Simulation summary

SnSi5N8 [I-4]; GFN1-xTB (tight binding) (remark: doubtful); reciprocal of the direction-averaged inverse hole effective mass: 2.126 m_0
Li7Nb12O24 [P-1]; MACE-MPA-0 (machine-learned potential); cell volume per atom: 11.6 Å³ per atom